Simulation summary

slab model of the tetragonal HfO2 (101) surface (P42/nmc, free-standing, 3 cation layers), indices in the a, b, c = 3.6, 3.6, 5.2 Å setting, adsorbate-free; r²SCAN+rVV10 (remark: not checked against measurements; the k-mesh can miss a band edge); ionisation energy (mean of both faces): 7.17 eV; electron affinity (mean of both faces): 2.35 eV; calculated band gap (counting any surface states): 4.82 eV
tungsten disilicide [I4/mmm], Sn_W, rich limits from the elemental reference phases or the onset of spontaneous vacancy formation, neglecting secondary compound phases; RPBE on r²SCAN geometries (remark: not checked against measurements; may not be converged with the cell's size); solution energy (W-rich, Sn from bulk Sn): 5.86 eV; solution energy (Si-rich, Sn from bulk Sn): 4.95 eV
non-crystalline InGaZnO4, 10 non-hydroxyl O atoms (those within 4 Å of the defect) at interstitial H (charge +1; as a hydroxyl; nearest metals In at 2.6 Å, Ga at 2.7 Å, Zn at 2.7 Å, Zn at 2.8 Å and Ga at 3.0 Å); r2SCAN meta-GGA (remark: not checked against measurements; a learned potential made the glass; without the cell's charged background, about 0.2 eV higher per unit of positive charge); mean initial-state O 1s binding-energy shift (relative to the same atoms without the defect): 0.11 eV
a-WO3 with 4.1 OH/nm² (W native oxide model), reaction O-H* + Ru(EtCp)2 → O-Ru(EtCp)* + EtCpH (Ru(EtCp)2 = bis(ethylcyclopentadienyl)ruthenium), lateral cell area: 1.46 nm²; r²SCAN+rVV10 (remark: one patch of a glass that a learned potential made); length of the new Ru-O bond in the product: 2.03 Å
NiAl [Pm-3m], Fe on Al's site, rich limits set by the pure elements or spontaneous vacancies, ignoring other compounds; r2SCAN meta-GGA (remark: not checked against measurements); solution energy (Ni-rich, Fe from bulk Fe): 0.06 eV; solution energy (Al-rich, Fe from bulk Fe): 1.11 eV
the gas-phase dissociative electron attachment e⁻ + TiCl4(NH3) → TiCl3(NH3) + Cl⁻; B2GP-PLYP-D3(BJ)//ωB97X-D3(BJ) (remark: not checked against measurements); thermochemical threshold energy at 0 K: -0.12 eV
the gas-phase reaction SiCl2I2 → SiCl2I + I; a collision-limit estimate on r²SCAN-D4//PBE0-D3(BJ) with Lindemann falloff (remark: not checked against measurements); log10 of an upper bound on the rate constant in s⁻¹ (300 °C, in 100 Pa of N2): -9.4
clean molybdenum (110) surface, reaction Ru(tmm)(CO)3 → C7H5O3Ru* + H* (by C-H scission; Ru(tmm)(CO)3 = tricarbonyl(trimethylenemethane)ruthenium) at a full inhibitor layer of 3-hexyne (bound by hexyne → C6H9* + ½ H2; 3.3 per nm²), less one molecule per cell,, in-plane cell area 1.54 nm², pressure of the gas 10 Pa; transition-state theory on r²SCAN+rVV10 (remark: not checked against measurements; an unconfirmed saddle; assumes that the H is carried off; with estimated vibrations); log10 of the net rate per site in s⁻¹, ignoring competing reactions (150 °C): -5.1; log10 of the net rate per site in s⁻¹, ignoring competing reactions (250 °C): -1.6; log10 of the net rate per site in s⁻¹, ignoring competing reactions (350 °C): 0.5
aluminum antimonide [F-43m], coherent (111) twin boundary, rotation twin, p = 10×10²⁰ cm⁻³; LDA on r²SCAN geometries (remark: not checked against measurements); fault energy: 8.8 mJ/m²
an O vacancy with added 2 H near the interface of amorphous Al2O3 on amorphous InGaZn4O7, 1.0 Å into the amorphous InGaZn4O7 from interface 1; HSE06 hybrid DFT (remark: one site in one model; a lower structure may be missing; the passivant doesn't stay bonded at the defect; not checked against measurements); binding energy (positive if bound) relative to 2 free H atoms (Fermi level at the VBM of amorphous InGaZn4O7): 9.83 eV; binding energy (positive if bound) relative to 2 free H atoms (Fermi level at mid-gap of amorphous InGaZn4O7): 7.36 eV
methylated amorphous SiO2 with 2.8 × 10¹⁴ Si-CH3/cm² and 1.4 × 10¹⁴ OH/cm² (SiOCH model), pinacolborane adsorbed, in-plane cell area 1.45 nm², pressure of the gas 10 Pa; transition-state theory on HSE06-D3(BJ)//r²SCAN+rVV10 (remark: not checked against measurements; one patch of a glass that a learned potential made; the slab may have a lower form); log10 of the equilibrium fractional coverage by the intact molecule, ignoring reactions (250 °C): -6.2
binding of HO2⁻ to [Ru(HO2)2(H2O)4]⁺ in water to form [Ru(HO2)3(H2O)3] and H2O, ligand, in any protonation state: peroxide; PBE0-D3(BJ)/SMD//B3LYP-D4 with 12 explicit outer waters (remark: the same calculation in ωB97M-V/SMD missed its lab check; the method's mean absolute error on like measurements is 2.2 log units); log10 of the binding constant at 25 °C: 6.3
vacancy on an outer site of N in free-standing monolayer MoSi2N4; rev-vdW-DF2; most stable charge with Fermi level in mid gap: 0.00 e
hydroxyl-covered (0001) face of alpha-Al2O3 bearing 15.3 bridged OH groups per square nanometre, N atom (bonded to H, and to O of the surface; accepting 2 H bonds from O) of intact adsorbed NH, adsorbed at a surface density of 0.73 × 10¹⁴ per cm²; HSE06 ΔSCF on r²SCAN+rVV10 geometries (remark: at best metastable, as a reacted form is lower; less sure, as electrons probably drifted into a level that the hole pulls down); core-level N 1s binding energy (from the vacuum level of the adsorbate-free surface, calibrated to one measured line): 402.29 eV
Sr-substituted m-phase HfO2 (P21/c) with a Sr cation fraction of 3.12% and a compensating O-vacancy fraction of 1.56%, lattice-matched to the polar phase's (111) plane under -1% biaxial strain, own minimum-energy orientation, cation disorder from a single Hf31SrO63 SQS; HSE06 on r²SCAN+rVV10 geometries (remark: not checked against measurements; the monoclinic phase is strongly distorted); highest filled level relative to the polar Pca21 film's (aligned at the anions): 0.00 eV; lowest empty level relative to the polar Pca21 film's (aligned at the anions): 0.18 eV
scission of a ring bond in cyclo[C(CH2CH3)(O)CHCCHCHCH]*, yielding CH3CH2C(O)CHCCHCHCH*, on Ru(0001); harmonic transition-state theory on RPBE//rev-vdW-DF2; log10 of the forward rate constant in s⁻¹ (200 °C): 3.9; log10 of the forward rate constant in s⁻¹ (300 °C): 5.5; log10 of the forward rate constant in s⁻¹ (400 °C): 6.7; log10 of the backward rate constant in s⁻¹ (300 °C): -0.6
otherwise H-covered 4H-SiC(000-1) with bilayer steps, reaction Si2H6(g) → SiH3* + SiH3* (dissociative adsorption; SiH3 goes to the C atom and SiH3 to the Si atom) at an atom of a step's edge and a top atom bonded to it (bare Si and bare C), 2.62 nm² cell; transition-state theory on r²SCAN+rVV10 (remark: this method missed its lab check on barriers); log10 of the rate of crossing the barrier in s⁻¹ (from the gas at 1 Torr, per free site, 1100 °C): 2.9; log10 of the rate of crossing the barrier in s⁻¹ (from the gas at 1 Torr, per free site, 1350 °C): 2.7; log10 of the rate of crossing the barrier in s⁻¹ (from the gas at 1 Torr, per free site, 1600 °C): 2.6
rutile tin dioxide [P42/mnm], Ge_Sn, charge state q = 0; r2SCAN meta-GGA; displacement of Ge from the lattice site: 0.00 Å
W/W2B/W via interface, bcc (110) on both sides, with ≈10 Å of melt-quenched W2B, ground state among 3 small samples only, first-named layer at the bottom, close-packed rows parallel across the stack; DFT (PBEsol) (remark: the same calculation in r2SCAN missed its lab check; a learned potential made the glass; the film has reacted with the leads); rigid work of separation (at the weakest rigid cut): 6.52 J/m²; relaxed work of separation (at the weakest rigid cut): 5.77 J/m²; rigid work of separation (between the lower W and the W2B): 6.52 J/m²; rigid work of separation (between the W2B and the upper W): 7.04 J/m²
AlN in the flat-layer P6_3/mmc-type hexagonal structure (planarity imposed), 16.7% of cation sites occupied by Y, Al40Y8N48 SQS supercell, one configuration, coherent with wurtzite (0001) at -1% biaxial strain; r²SCAN+rVV10; mean Bader charge of Al: 2.51 e; mean Bader charge of Y: 1.95 e; mean Bader charge of N: -2.42 e
AlMe2Cl adsorbed on β-Si3N4(0001) with 6.0 Cl and 6.0 NH per nm², coverage 0.67 × 10¹⁴ cm⁻², molecular state; r²SCAN+rVV10 (remark: not checked against measurements; at best metastable, as a reacted form is lower in r2SCAN+rVV10); adsorption energy (against half a free [AlMe2Cl]2 molecule): 0.29 eV
Si(111) covered by 1 ML F (one per top Si atom), etch step (*Si)3Si• + IF5(g) → (*Si)3SiF + IF4(g) (the dangling bond taking F from IF5), lateral cell area of 1.15 nm²; RPBE//r²SCAN+rVV10 (remark: r2SCAN+rVV10 missed its lab check on barriers; semilocal DFT tends to lower or remove radicals' barriers); activation barrier (from the adsorbed state): -0.02 eV; transition-state energy (relative to the separated reactants): 0.16 eV; reverse barrier (from the adsorbed products): 1.53 eV; overall barrier (largest rise from any state to a later one, desorption included): 0.18 eV
gas-phase dissociation GeH2(NHMe2) → GeH(NHMe2) + H; r²SCAN-D4//ωB97X-D3(BJ) (remark: not checked against measurements); bond dissociation energy at 0 K: 2.95 eV
bare Ge(100) slab with p(2×2) buckled dimer rows, etch step CH3F(g) → CH3 (on 1 Ge) + F (on 1 Ge) (CH3F breaking its C-F bond), lateral cell area of 1.28 nm²; transition-state theory on rev-vdW-DF2//r²SCAN+rVV10 (remark: not checked against measurements); log10 of the rate of crossing the barrier in s⁻¹ (from the gas at 1 Torr, per free site, 25 °C): -1.6; log10 of the rate of crossing the barrier in s⁻¹ (from the gas at 1 Torr, per free site, 250 °C): -0.1; log10 of the rate of crossing the barrier in s⁻¹ (from the gas at 1 Torr, per free site, 600 °C): 1.0; log10 of the rate constant of crossing the barrier in s⁻¹ (from the adsorbed state, 25 °C): 4.3; log10 of the rate constant of crossing the barrier in s⁻¹ (from the adsorbed state, 250 °C): 7.6; log10 of the rate constant of crossing the barrier in s⁻¹ (from the adsorbed state, 600 °C): 9.4